Compound  System  Functional  Remark  Result
β-Si3N4(0001) with 6.0 OH and 6.0 NH per nm², carrying the product of O-H* + MoO2(acac)2 → O-MoO2(acac)* + Hacac  reaction MoO2(acac)* + H2 → MoHO2* + Hacac, 1.50 nm² surface unit cell, gas-phase pressure of 10 Pa  transition-state theory on HSE06-D3(BJ)//r2SCAN+rVV10  not checked against measurements; the slab has a lower form  Arrhenius activation energy of the reaction from the adsorbed state at 250 °C 1.20 eV; log10 of the rate constant from the adsorbed state in s⁻¹ at 250 °C -1.9; log10 of the reverse rate constant in s⁻¹ at 250 °C 9.8; Arrhenius-form activation energy for release of the gaseous product from the surface at 250 °C 0.73 eV; log10[k_des(product) (s⁻¹)] at 250 °C 11.2; log10 of the reactive sticking probability at 250 °C -14.4
t-HfO2:Sr (P42/nmc) with 3.12% Sr on the cation sublattice and 1.56% charge-compensating V_O on the O sublattice  fully relaxed Hf31SrO63 supercell, one special quasi-random structure  r2SCAN+rVV10  the tetragonal cell is distorted, and is tetragonal only on average  mean Bader charge on Sr atoms 1.60 e; mean Bader charge on Hf atoms 2.73 e; mean Bader charge on O atoms -1.37 e
amorphous SiCN:H with a hydrogen content of 21 at.% (simulation cell Si46N32C26H28)  reaction Si-H + NH3 → Si-NH2 + H2 of one molecule with one Si-H bond, single typical site, bond length 1.48 Å, target Si coordination: 1 H, 1 N, 2 C, leaving H coordination: 1 Si  rev-vdW-DF2 on r2SCAN+rVV10 geometries  barely checked against measurements; the glass is a bond-switching model; this glass's gap and easiest reactions may be those of defects; probably about 0.2 eV too low, to judge by coupled cluster on molecules  ΔE‡ (relative to the separated gas molecule and glass) 1.91 eV; E_act with respect to the molecule's most favorable state next to the bond 2.25 eV
InP (F-43m) at a substitutional Mg doping level of 7.3×10²⁰ cm⁻³ (In-site dopant fraction x = 3.7%)  periodic dopant array, charge state q = 0, cell fixed to the undoped r2SCAN+rVV10 lattice, no SOC  LAK on r2SCAN geometries  not checked against measurements  host-core-aligned shift of the valence band maximum (VBM) with doping 0.041 eV; retained spectral weight at the valence band maximum (VBM) 98 %; percentage contribution of magnesium to the valence band maximum (VBM) 0.3 %; CBM shift upon doping, with host-core alignment 0.080 eV; CBM spectral weight 97 %; Mg share of the CB edge 0.1 %
second intermediate in the aqueous cleavage of the Si-O bond of Si(OSiH3)(OH)2-OSiH3 (a cluster model of SiO2) by H3PO4 with H3O⁺  3 further explicit waters, etchant at 1 mol/L, its parts already together, associative path; at this point: adduct  B3LYP-D4/C-PCM  -  r(Si–O_leaving) 1.893 angstrom
4H-SiC  point defect Pt_Si, lowest-energy configuration for each charge state  r²SCAN  not checked against measurements  defect relaxation volume in charge state -1 at EF = E_VBM 7.9 Å3; relaxation volume at charge -1, Fermi level at the bottom of the conduction band 7.5 Å3; dΔE_f/dε for (001) in-plane biaxial strain (positive in tension), q = -1, εF = 0 at the VBM -161 meV/%; formation energy change per unit tensile strain under [100] uniaxial stress, q = -1, EF at the valence band maximum -65 meV/%
a single Co adatom on Ta(110) with Sn in a quarter of its top layer  -  PBEsol  the same calculation in r2SCAN+rVV10 missed its lab check on metal adatoms; functionals disagree on its spin; the added element's arrangement is assumed  Eb of the adatom relative to the free atom (negative = bound) -5.171 eV
AlH2[CH3C(NCH3)2] adsorbed on Al/Rh-terminated RhAl(110)  Me-amd: N,N'-dimethylacetamidinate  detailed balance with unit sticking on RPBE//rev-vdW-DF2  the same calculation in rev-vdW-DF2 missed its lab check on binding energies  log10 of the thermal desorption rate constant k_des in s⁻¹ at 200 °C -8.8; log10 of the thermal desorption rate constant k_des in s⁻¹ at 300 °C -4.3; log10 of the thermal desorption rate constant k_des in s⁻¹ at 400 °C -1.1
low-cristobalite SiO2 (101) facet terminated by single silanols at 4.9/nm²  surface O atom (bonded to Si, and to Sn of the adsorbate; 0.4 Å below the adsorbate-free surface's top heavy atom) beside the adsorbed product of the step O-Sn(NMe2)3* + H → O-Sn(NMe2)2(NMeCH2)* + H2 (earlier: Sn(NMe2)4 binds at O-H and loses NMe2 as HNMe2), adsorbate coverage of 0.61 per nm²  PBEsol ΔSCF on r2SCAN+rVV10 geometries  its lab check passed, but had no case like this; the product may have lower forms  O 1s XPS peak position on a binding-energy scale zeroed at the adsorbate-free surface's vacuum level and calibrated with one measured line 537.01 eV; O 1s binding energy shift relative to the substrate peak -0.93 eV
Ir(CH2CHCH2)(CO)* dissociation into Ir(CH2CHCH2)* and CO* on Ir(211)  -  optB88-vdW//rev-vdW-DF2  the same calculation in rev-vdW-DF2 missed its lab check  activation energy from the adsorbed reactant 0.61 eV
freestanding ZnO thin film with (10-10) orientation and 6 cation layers derived from the wurtzite structure (P63mc)  2×1 supercell, 3 H2O adsorbed on each surface per 34 Å² cell  r2SCAN+rVV10  not checked against measurements  mean bond distance from surface O to its 3 nearest-neighbor cations 1.93 angstrom; average Bader charge on surface O atoms bonded to 3 cations -1.26 e; mean bond distance from surface O to its 4 nearest-neighbor cations 1.97 angstrom; average Bader charge on surface O atoms bonded to 4 cations -1.27 e; average bond length of surface OH bonded to 1 metal atom 1.93 angstrom; average Bader charge of surface OH bonded to 1 cation -0.66 e
Ir_6 on TiN(111) whose next N layer is fully replaced by NH  best structure from the search, no reaction with the substrate  RPBE  the same calculation in r2SCAN+rVV10 missed its lab check; a larger cell may hold a lower, longer shape; rests on an intact structure that is metastable against reacting with the surface; an idealized termination  Eb/n relative to isolated adatoms (positive = attractive) 1.65 eV; energy cost of splitting off one atom as an isolated adatom 2.68 eV; E_4 + E_2 − EN (adsorbed clusters, N the total number of atoms) 3.95 eV; E_3 + E_3 − EN (adsorbed clusters, N the total number of atoms) 4.63 eV